compound, symmetry, case, theory, Seebeck coefficient at 300 K (doping 1e+18 per cm³) [μV/K], Seebeck coefficient at 300 K (doping 1e+19 per cm³) [μV/K], Seebeck coefficient at 300 K (doping 1e+20 per cm³) [μV/K], Seebeck coefficient at 300 K (doping 1e+21 per cm³) [μV/K]
In3VO7, Cmcm, conduction electrons, r2SCAN+SOC, -600, -404, -227, -82